First-principles data

* initially clean asymmetric-dimer Si(100)-p(2×2) with Cl added to a coverage of 10.2 × 10¹⁴ atoms/cm², recoil ejection of SiCl3 from the surface, recoil: 3.347 eV to whole SiCl3, direction: outward normal, surface attachment: 1 Si-Si bond, depth of group's Si below highest atom: 1.03 Å, cell: 1.18 nm², temperature: 0 K, one trajectory: r2SCAN molecular dynamics normal kinetic energy of SiCl3 at 23.68 fs 2.74 eV, normal kinetic energy of SiCl3 at 55.48 fs 1.64 eV, normal kinetic energy of SiCl3 at 91.25 fs 0.75 eV, normal kinetic energy of SiCl3 at 158.82 fs 0.24 eV
* gas-phase reaction MoO2F2 + HI → MoO2FI + HF: PBE0-D3(BJ)//ωB97X-D3(BJ) (remark: the same calculation in ωB97M-V missed its lab check on activation energies) enthalpy of activation at 298 K (singlet pathway, from separated reactants) 40.7 kJ mol⁻¹
* HfGa (space group Pbcm), r2SCAN structure, axes c < b < a: r2SCAN + Boltzmann transport with a constant mean free path (remark: this method missed its lab check; so anisotropic that a polycrystal's value can lie far from the mean) low-field ordinary Hall constant at 295 K for a field applied along the a direction (positive if hole-like) -4.72 ×10⁻¹⁰ m³/C, normal Hall coefficient at 295 K (low field along b, negative for n-type conduction) 1.34 ×10⁻¹⁰ m³/C, initial slope dρ_H/dB of the ordinary Hall resistivity at 295 K for B ∥ c (negative if electron-like) -10.2 ×10⁻¹⁰ m³/C, ordinary Hall coefficient R_0 in the weak-field limit at 295 K, averaged over directions (negative for electron-like carriers) -4.51 ×10⁻¹⁰ m³/C
* aqueous cleavage of the Hf-O bond of Hf(OH)3-OTi(OH)3 (a cluster model of doped or mixed HfO2) by HCl, 3 additional explicit water molecules, 1 M preassociated etchant, incoming ligand binds to the metal first: ωB97M-V/SMD//B3LYP-D4 (remark: this method missed its lab check; includes the metal's uptake of water; the metal may hold too few waters; forms with a further bridge, which can be much lower, were left out) G_rel of the reactant complex (RC) at 25 °C, with the infinitely separated reactants set to zero -91.6 kJ mol⁻¹, activation free energy from the separated reactants to the first transition state (Hf–Cl bond formation) at 25 °C -55.7 kJ mol⁻¹, ΔG for forming the first intermediate, with the bond unbroken and a new non-water ligand on the metal, from the separate reactants at 25 °C -89.8 kJ mol⁻¹, Gibbs free energy of the second transition state (H transfer) relative to the separated reactants at 25 °C -42.8 kJ mol⁻¹, G_rel of intermediate 2 after coordination of a new non-water ligand to the metal and before bond cleavage (25 °C, reference: separated reactants) -63.0 kJ mol⁻¹, G(TS3, Hf-O breaking) − ΣG(isolated reactants) at 25 °C -11.6 kJ mol⁻¹
* gas-phase ion-pair formation e⁻ + ZrCl3(Me-amd) → ZrCl3⁺ + Me-amd⁻ + e⁻, Me-amd: N,N'-dimethylacetamidinato: B2GP-PLYP-D3(BJ)//ωB97X-D3(BJ) (remark: not checked against measurements) thermodynamic threshold energy at 0 K 11.06 eV
* Si(001)-(2×1)-Cl surface with the in-plane lattice strained −1.5% from its unstrained value, reaction Ge (second layer) + Si (top layer) → Ge (top layer) + Si (second layer) (direct exchange between the top two layers; the two bonded atoms swap places directly, with no adatom or vacancy to help), in-plane supercell area 2.29 nm²: HSE06-D3(BJ)//r2SCAN+rVV10 (remark: not checked against measurements) energy of reaction 0.33 eV
* non-crystalline SiO2 with an areal fluorine density of 4.1 atoms nm⁻², reaction F* + MoCl5 → Cl* + MoFCl4, in-plane cell area 1.45 nm², pressure of the gas 10 Pa: transition-state theory on rev-vdW-DF2//r2SCAN+rVV10 (remark: this method missed its lab check on sticking probabilities; one patch of a glass that a learned potential made; the slab has a lower form) log10 of the net turnover frequency in s⁻¹ at 150 °C, neglecting competing reactions -8.8, log10 of the net turnover frequency in s⁻¹ at 250 °C, neglecting competing reactions -7.4, log10 of the net turnover frequency in s⁻¹ at 350 °C, neglecting competing reactions -6.4, log10 of the net turnover frequency in s⁻¹ at 450 °C, neglecting competing reactions -5.7
* bare Cu(111), ordered monolayer of C6H6O (R-OH → RO* + ½ H2, R = phenyl), 3.64 molecules per nm², 1 per cell: rev-vdW-DF2 (remark: this kind of calculation missed its lab check; such tilts were far too large) chain tilt angle from the surface normal 41 degrees
* Cl on O's site in amorphous In-Ga-Zn oxide (In:Ga:Zn = 1:3:6), at an O site originally bonded to Ga at 1.85 Å, Zn at 1.96 Å, Zn at 2.05 Å, In at 2.63 Å: HSE06 (remark: a learned potential made the glass; not checked against measurements; one site in one model) transition level (+/-) below E_c -0.68 eV
* (-111) facet of monoclinic HfO2 hydroxylated to 2.3 terminal and 2.3 bridging OH sites per nm², band of the torsion of CH3 bonded to N (mixed with the skeletal bend at Si bonded to two C, N and O; the higher in wavenumber of 2 such; one mode per cell) at the reacting site after the step O-H* + SiMe2(NMe2)2 → O-SiMe2(NMe2)* + HNMe2, 1.3 nm² per periodic cell: PBEsol (remark: such values missed their lab check in r2SCAN+rVV10; the product may have lower forms) wave number (harmonic) 322 1/cm
* the reaction SiI* → I* + Si* on Si-terminated TaSi2(10-12): harmonic transition-state theory on optB88-vdW//rev-vdW-DF2 (remark: the same calculation in rev-vdW-DF2 missed its lab check on barriers; the saddle is mainly another motion than the bond's breaking) lg(k_fwd/s⁻¹) at 200 °C 7.4, lg(k_fwd/s⁻¹) at 300 °C 8.2, lg(k_fwd/s⁻¹) at 400 °C 8.8
* HCN(ads) → CH(ads) + N(ads) on the Ni(111) surface: RPBE//rev-vdW-DF2 E_TS − E_IS, with the adsorbed reactant as initial state 1.26 eV, E_a,app (from the gas-phase reactant) 0.42 eV
* gaseous GaH2(AsH3), name: (arsine)dihydridogallium: ωB97X-D3(BJ) zero-point energy correction 1.006 eV, harmonic frequency of the softest vibrational mode 128 1/cm, highest harmonic frequency 2343 1/cm
* native copper oxide modeled as Cu2O(100) with 5.6 bridging OH nm⁻², butanethiol adsorbed, in-plane cell area 1.43 nm², pressure of the gas 10 Pa: transition-state theory on rev-vdW-DF2//r2SCAN+rVV10 (remark: not checked against measurements) common logarithm of the fraction of sites occupied by the intact molecule at equilibrium at 250 °C, disregarding reactions -7.5
* ion-pair production in the gas phase (e + GeF3Cl → GeF2Cl⁺ + F⁻ + e): B2GP-PLYP-D3(BJ)//ωB97X-D3(BJ) (remark: not checked against measurements) thermodynamic threshold energy at 0 K 11.26 eV
* amorphous InGaZnO4 of low density (4.75 g/cm³), In atom (neighbours O at 2.09, 2.17, 2.19, 2.32, 2.34 and 2.38 Å; nearest metal Ga at 2.99 Å; 5.09 Å from the defect) at an O vacancy holding one H (charge 0; as H on metal; the missing O was bonded to 2 In and 1 Zn; nearest metals Zn at 1.7 Å, In at 2.3 Å, In at 2.4 Å, Ga at 3.2 Å and Ga at 3.7 Å): HSE06 on r2SCAN geometries (remark: not checked against measurements; a learned potential made the glass; this method's Ga and In couplings were 30 to 70% too small in two measured radicals; the isotropic part lacks core polarization; this form is never the stable one in HSE06) A_iso(¹¹⁵In) 129 MHz, principal ¹¹⁵In hyperfine coupling constant of least magnitude 124 MHz, principal value of A(¹¹⁵In) with the second-largest magnitude 125 MHz, ¹¹⁵In HFCC (largest-magnitude principal component) 138 MHz
* 3C-SiC (space group F-43m, cubic), Ta_C defect, q = +3, Ta displaced from the lattice site on relaxation, similar to a vacancy–interstitial complex: HSE06 (partly with r2SCAN force constants) + T-matrix (remark: not checked against measurements; the defect's scattering is probably a little low; a weak resonance can come from the cell's size) ν_res for phonon scattering 3.4 THz
* perovskite CaTiO3 with 1 Zr for Ti in 8 formula units, stress-free, space group P1, pseudocubic axes a ≤ b ≤ c: r2SCAN+rVV10 (remark: this method missed its lab check; the cell is polar, so this may be a frozen ferroelectric's response) soft-mode frequency ω_s in the a direction 84 1/cm, frequency of the soft mode polarized along b 87 1/cm, soft-mode frequency ω_s in the c direction 84 1/cm, relative contribution of the soft mode to the lattice dielectric constant along a 0.14, fractional soft-mode contribution to ε_ion along b 0.30, relative contribution of the soft mode to the lattice dielectric constant along c 0.26
* rhombohedral perovskite LaAlO3, Na_i migration, path: the lowest for long-range travel, charge +1: HSE06 (remark: rough, as the host's stress is far from linear; not checked against measurements) minimum eigenvalue of ΔP_ij = P_ij(saddle) − ⟨P_ij(ground state)⟩, averaged over orientations, P being the elastic dipole tensor (positive for expansion) -11.2 eV, middle principal value of the elastic dipole difference between the transition state and the orientational average of the ground state, positive for expansion -6.2 eV, maximum eigenvalue of the elastic dipole difference P_saddle − ⟨P_gs⟩, with ⟨ ⟩ the average over orientations (positive = expansive) 24.5 eV
* an O vacancy in amorphous In-Ga oxide (In:Ga = 2:1), mean over 4 sites with 2 In + 2 Ga around the O site: HSE06 (remark: a learned potential made the glass; not checked against measurements) lowest single-hop vacancy migration barrier, charge +2 0.52 eV
* gaseous CH3I: PBE0-D3(BJ) dipole moment μ 1.72 D, HOMO energy -7.31 eV, calculated ε_LUMO − ε_HOMO 6.37 eV, vibrational zero-point energy 96.2 kJ mol⁻¹, standard molar entropy S°_m(298 K) 253 J/(mol K)
* an isolated pair of neutral Sc and Lu atoms, lowest electronic state found, relative to the separate atoms: scalar-relativistic MP2 (remark: not checked against measurements; less sure, as one determinant describes the pair poorly) interaction potential at an internuclear distance of 2.4 Å -0.025 eV
* gas-phase dissociation Fe(C4H6)(CO)3 → Fe(CO)3 + 1,3-C4H6, ligand: butadiene: B2GP-PLYP-D3(BJ)//ωB97X-D3(BJ) (remark: not checked against measurements; the double hybrid and the other functionals disagree; spin-contaminated) bond dissociation energy (BDE) at 0 K 3.58 eV
* dissociation step *O2 → 2 *O on the (110) facet of CoSi2 terminated by both Co and Si: r2SCAN+rVV10//rev-vdW-DF2 (remark: not checked against measurements) reaction energy with each species adsorbed separately -4.61 eV